Calculated properties

At the r2SCAN meta-GGA level, zinc-blende ZnSe(110) surface shows an E_surf of 0.43 J/m². Experiment gives it a surface energy of 0.6 J/m² ((110) face, fracture energy, fracture experiments).
According to HSE06 hybrid DFT, ZnSi2PN5 (space group Cmc21) has a calculated band gap of 4.08 eV.
According to r2SCAN meta-GGA, PtAs2 (space group Pa-3) has a magnetic moment of 0.00 Bohr magnetons per atom.
At the r2SCAN meta-GGA level, monoclinic ZnSc8Hf6N15 (space group C2/m, #12) shows an enthalpy of formation of -2.00 eV atom⁻¹.
According to GGA-PBEsol, L12 TiAl3(111) surface has an E_surf of 1.12 J/m².
At the HSE06 hybrid DFT level, cubic Ag2S (space group Pn-3m, #224) shows a calculated band gap of 2.73 eV. As measured, Ag2S (α, monoclinic) has a band gap of 1.0 eV (298 K, approximate value).
At the r2SCAN meta-GGA level, orthorhombic Li3Rh (space group Pnma, #62) shows a density ρ of 3.61 g/cm³, an energy above the convex hull of competing phases of 34 meV per atom, a cohesive energy of 2.63 eV atom⁻¹ and a total DOS at the Fermi energy of 0.42 per eV per atom.
At the G0W0 from r²SCAN level, zircon (ZrSiO4) (start: r²SCAN) shows a smallest direct quasiparticle gap from G0W0 on top of r2SCAN of 7.59 eV and a difference between the direct and fundamental band gaps (G0W0 from r2SCAN) of 0.28 eV.
At the HSE06 hybrid DFT level, tetragonal LiZn2InTe4 (space group I-4, #82) shows a calculated E_g (direct) of 1.85 eV and a density ρ of 5.14 g/cm³.
According to phonons alone in r²SCAN, at 300 K, hexagonal Ni3GaTe2 (space group P63/mmc, #194) has an electronic mean free path ℓ at T = 300 K calculated with r²SCAN of 7.1 nm.
At the r²SCAN, from the elastic constants level, trigonal Mg2Sn(CN2)N2 (space group P-3m1, #164) shows a polycrystalline longitudinal sound velocity of 6.85 km/s, a transverse elastic wave velocity v_t of the polycrystalline material of 3.22 km/s and a Debye temperature θ_D calculated from elastic constants of 424 K.
According to r²SCAN+U, orthorhombic CuSeO3 (space group Pbca, #61) has a calculated band gap of 1.88 eV. Experimentally, CuSeO3 (phase not stated) has a band gap of 3.9 eV.
At the r2SCAN meta-GGA level, cubic CaCo2 (space group Fd-3m, #227) shows a density ρ of 5.60 g/cm³, an energy above the convex hull of competing phases of 179 meV per atom, a cohesive energy of 3.65 eV atom⁻¹ and a total DOS at the Fermi energy of 0.68 per eV per atom.
According to r²SCAN+rVV10, triclinic LaCo4Sn3Sb9 (space group P1, #1) has a density ρ of 8.09 g/cm³, an energy above the convex hull of competing phases of -8 meV per atom and a cohesive energy of 3.80 eV atom⁻¹.
According to r²SCAN+rVV10, hexagonal Ag2Sc4O7 (space group P63/mmc, #194) has a density ρ of 4.87 g/cm³ and a cohesive energy of 6.30 eV atom⁻¹.
According to r2SCAN meta-GGA, ScBi2 (space group P4/nmm) has an average volume per atom of 27.9 Å³/atom.
At the Boltzmann equation in PET-MAD, on a structure that the potential relaxed and DFT didn't level, Sr3HgHf2TiSnO12 (space group P1) (temperature: 300) shows an average lattice thermal conductivity at 300 K from the Boltzmann transport equation with a machine-learned potential of 1.77 W/m·K, a lattice thermal conductivity along the most conductive direction at 300 K from the Boltzmann transport equation with a machine-learned potential of 1.91 W/m·K, a LTC in the most thermally resistive direction at 300 K from the phonon Boltzmann equation with MLIP force constants of 1.56 W/m·K, a ratio of κ_L along the most conductive direction to that along the least conductive at 300 K (Boltzmann transport, ML interatomic potential) of 1.22, a κ_L,avg (300 K, isotopically pure, BTE, MLIP) of 1.78 W/m·K and an average phonon broadening relative to mode frequency at 300 K from the BTE with a machine-learning force field of 4.15 %.
At the r2SCAN meta-GGA level, Gd2MgSiO6 (space group P21/c) shows a shear modulus of 109 GPa and a Young's modulus of 273 GPa.
According to r2SCAN meta-GGA, monoclinic Ta2Mo2O11 (space group C2/m, #12) has an average volume per atom of 13.3 Å³/atom.
At the r2SCAN meta-GGA level, TmAcSc2O6 (space group Pmc21) (remark: 4f moments left out) shows a magnetic moment of 0.00 Bohr magnetons per atom.
At the r2SCAN meta-GGA level, Cs2SmReN4 (space group P21/m) shows a shear modulus of 21 GPa and a Young's modulus of 55 GPa.
At the r2SCAN meta-GGA level, cubic Si28B4C31 (space group P-43m, #215) shows a r2SCAN electronic dielectric constant of 6.51.
At the r2SCAN meta-GGA level, the (10-14) surface of BaSn(BO3)2 (space group R-3) shows an E_surf of 0.76 J/m².
According to r²SCAN+U, rhombohedral Mg3Ni4O8 (space group R-3m, #166) has a shear modulus of 106 GPa and a Young's modulus of 264 GPa.
According to r2SCAN meta-GGA, tetragonal LiInO2 (space group I41/amd, #141) has an average volume per atom of 10.9 Å³/atom.
At the HSE06 hybrid DFT level, monoclinic Zr2Ta2O9 (space group P2/m, #10) shows a calculated band gap of 4.22 eV.
At the r²SCAN+rVV10 level, AlAs (space group Pbam) shows an orientation-averaged dn/dp of -5.29 10⁻³ per GPa, a stress-optical constant C_max of 15.48 per TPa, a highest AO figure of merit for longitudinal acoustic waves of 9.40 10⁻¹⁵ s³/kg and a maximum Brillouin figure of merit n⁷p²/(ρv) of 11.8 10⁻⁹ m² s/kg.
At the r²SCAN+rVV10 level, the (101) surface of Hf2RhIrBi2 (space group P-4m2) (remark: may be polar) shows an E_surf of 1.88 J/m².
According to perturbation theory (r²SCAN), rhombohedral Mg5SiSb2 (space group R-3m, #166) (temperature: 300, bands: hse06, carriers: electrons, doping: 19) has a clamped-ion permittivity ε_∞ used for AMSET transport calculations of 12.0.
At the r2SCAN meta-GGA level, tetragonal Fe2PtCu (space group P4/mmm, #123) shows a shear modulus of 83 GPa and a Young's modulus of 218 GPa.
According to r²SCAN+rVV10, orthorhombic SnONH (space group Pnma, #62) has a phonon thermal conductivity κ_ph in the direction where it is highest, from the Boltzmann equation with r2SCAN at 300 K of 41.13 W/m·K.
According to GGA-PBEsol, rhombohedral Rb6ZnTl6Ge6 (space group R-3, #148) has a density ρ of 5.93 g/cm³ and an energy above the convex hull of competing phases of 90 meV per atom.